DFT results

BFO in Pm | PBEsol (remark: not the ground state) | density of electronic states g(E) within roughly 0.2 eV on either side of the Fermi level 0.289 states/eV per atom | spin polarization near the Fermi level -36.31 % | maximum site-projected spin moment 3.551 μ_B [observed: BiFeO3 (R3c): ordered moment = 3.75 μB (for Fe)]
AlMn3 in Fm-3m | OFR2 (remark: not the ground state) | density of electronic states g(E) within roughly 0.2 eV on either side of the Fermi level 0.777 states/eV per atom | average v_F 1.924 10⁵ m/s | spin polarization near the Fermi level -60.92 % | maximum site-projected spin moment 1.595 μ_B
PdAu2Sn4 in R-3m | BEEF-vdW | density of electronic states g(E) within roughly 0.2 eV on either side of the Fermi level 0.443 states/eV per atom
CsKO2Cl in Cm | LAK | density of electronic states g(E) within roughly 0.2 eV on either side of the Fermi level 1.726 states/eV per atom
L12 Cu3Pt, +1.2% biaxial strain in the (001) plane | MS2 | density of electronic states g(E) within roughly 0.2 eV on either side of the Fermi level 0.502 states/eV per atom
OPb3Sn in Pm-3m, on the lattice of Ca3SnO | LDA | density of electronic states g(E) within roughly 0.2 eV on either side of the Fermi level 0.213 states/eV per atom
Au2HgScSi2 in P-6m2, +4.5% biaxial strain in the (0001) plane | M06-SX | density of electronic states g(E) within roughly 0.2 eV on either side of the Fermi level 0.234 states/eV per atom
Au2Cd2MgY in P-3m1 | r2SCAN+rVV10 | density of electronic states g(E) within roughly 0.2 eV on either side of the Fermi level 0.440 states/eV per atom
InLiSn in F-43m | HSEsol | density of electronic states g(E) within roughly 0.2 eV on either side of the Fermi level 0.376 states/eV per atom | average v_F 12.61 10⁵ m/s
GaIn2Te3 in P-3m1, +2% biaxial strain in the (0001) plane | SCAN | density of electronic states g(E) within roughly 0.2 eV on either side of the Fermi level 0.380 states/eV per atom
AlAsGa3N3 in P3m1, +1.2% shear strain between [1-100] and [11-20] | optB88-vdW | density of electronic states g(E) within roughly 0.2 eV on either side of the Fermi level 0.136 states/eV per atom
BaCaInZn in F-43m | PBEsol | density of electronic states g(E) within roughly 0.2 eV on either side of the Fermi level 0.755 states/eV per atom | average v_F 4.316 10⁵ m/s | shear modulus (VRH average) 16.51 GPa | Young's modulus (Voigt–Reuss–Hill average) 42.01 GPa | C11 44.03 GPa | C12 24.11 GPa
Ag7Sn in Fm-3m | GAM | density of electronic states g(E) within roughly 0.2 eV on either side of the Fermi level 0.267 states/eV per atom
As2NbSi2Ti in P4mm | TPSS | density of electronic states g(E) within roughly 0.2 eV on either side of the Fermi level 0.308 states/eV per atom
Hf3Si2 in P4/mbm, +0.5% biaxial strain in the (001) plane | revTPSS | density of electronic states g(E) within roughly 0.2 eV on either side of the Fermi level 0.714 states/eV per atom
BaCa2SrZn in P4/mmm | HSE06 | density of electronic states g(E) within roughly 0.2 eV on either side of the Fermi level 1.110 states/eV per atom